GFN1-xTB (tight binding) run on tetragonal Si7C (P-4m2), C-site B, 1 in every 4 substituted finished: DOS near E_F (about ±0.4 eV) = 0.165 states/eV per atom
DFT-r2SCAN run on monoclinic Al7BSb4As4 (Pm) finished: DOS near E_F (about ±0.4 eV) = 0.045 states/eV per atom, E_mix (ref. B2SbAs and Al2SbAs, both R3m) = 110.5 meV per atom
DFT-PBEsol run on monoclinic titanium platinum nickel silicide (Ti2PtNiSi2) (P2_1/m) finished: DOS near E_F (about ±0.4 eV) = 0.509 states/eV per atom
revTPSS run on delta-TiH2 (Fm-3m), W substituting for Ti, 1 in 16 finished: DOS near E_F (about ±0.4 eV) = 0.456 states/eV per atom
DFT-r2SCAN run on LiRh2Si2 (P4/mbm), neutral Si vacancy, 30-atom cell finished: DOS near E_F (about ±0.4 eV) = 0.240 states/eV per atom
DFT-r2SCAN run on trigonal hafnium niobium aluminum carbide (HfNbAlC) (P-3m1), C-site N (next to 6 Hf), 1 in every 8 substituted finished: DOS near E_F (about ±0.4 eV) = 0.322 states/eV per atom
DFT-PBE run on monoclinic Si8C7Ge (Pm), Si-site P (site 8 of 8), with 6.25% phosphorus finished: DOS near E_F (about ±0.4 eV) = 0.135 states/eV per atom
optB88-vdW run on trigonal Ta4CN (P-3m1), Ta-site Mo (next to 3 C), 1 in every 16 substituted finished: DOS near E_F (about ±0.4 eV) = 0.376 states/eV per atom